compound, space group, functional, remark, mixing enthalpy with respect to R3m Zn2Hg2SSe3 and R3m Zn2Hg2TeSe3 [meV atom⁻¹]
Zn4Hg4TeSSe6, Pm, r²SCAN+D3(BJ)+SOC, doubtful: it includes the strain energy of another functional's geometry, 1.995